AgAlGeSe4 (I-4) by r2SCAN with spin–orbit coupling => hole-band spin splitting 29 meV, conduction-electron spin splitting 0.00 meV
RbTlF4 (Pbcm) by r2SCAN with spin–orbit coupling => hole-band spin splitting 0.00 meV, linear spin-splitting coefficient for holes 0.00 eV Å, conduction-electron spin splitting 0.00 meV, spin-splitting parameter α of the conduction band 0.00 eV Å
Y2O2IBr (P4mm) by r2SCAN with spin–orbit coupling => hole-band spin splitting 0.00 meV, conduction-electron spin splitting 40 meV
AgSbF6 (silver(I) hexafluoroantimonate) (Fm-3m) by r2SCAN with spin–orbit coupling => hole-band spin splitting 0.00 meV, linear spin-splitting coefficient for holes 0.00 eV Å, conduction-electron spin splitting 0.00 meV, spin-splitting parameter α of the conduction band 0.00 eV Å
LiPbSbS3 (P21/m) by r2SCAN with spin–orbit coupling => hole-band spin splitting 0.00 meV, linear spin-splitting coefficient for holes 0.00 eV Å, conduction-electron spin splitting 0.00 meV, spin-splitting parameter α of the conduction band 0.00 eV Å
KLu(C2O4)2·4H2O (I41/a) by r2SCAN with spin–orbit coupling => hole-band spin splitting 0.00 meV, linear spin-splitting coefficient for holes 0.00 eV Å, conduction-electron spin splitting 0.00 meV, spin-splitting parameter α of the conduction band 0.00 eV Å
sodium strontium bismuth sulfide (NaSr2BiS4) (Imma) by r2SCAN with spin–orbit coupling => hole-band spin splitting 0.00 meV, linear spin-splitting coefficient for holes 0.00 eV Å, conduction-electron spin splitting 0.00 meV, spin-splitting parameter α of the conduction band 0.00 eV Å
lithium calcium lead fluoride (Li2CaPbF8) (I-4) by r2SCAN with spin–orbit coupling => hole-band spin splitting 3 meV, conduction-electron spin splitting 0.00 meV
CsNa2SbO4 (I-42m) by r2SCAN with spin–orbit coupling => hole-band spin splitting 0.00 meV, conduction-electron spin splitting 0.00 meV
C22H27Cl2NSn (C2) by r2SCAN with spin–orbit coupling => hole-band spin splitting 10 meV, conduction-electron spin splitting 9 meV
sodium lead niobium sulfide (Na3Pb2NbS6) (C2/m) by r2SCAN with spin–orbit coupling => hole-band spin splitting 0.00 meV, linear spin-splitting coefficient for holes 0.00 eV Å, conduction-electron spin splitting 0.00 meV, spin-splitting parameter α of the conduction band 0.00 eV Å
RbGe2Br5 (Cmcm) by r2SCAN with spin–orbit coupling => hole-band spin splitting 0.00 meV, linear spin-splitting coefficient for holes 0.00 eV Å, conduction-electron spin splitting 0.00 meV, spin-splitting parameter α of the conduction band 0.00 eV Å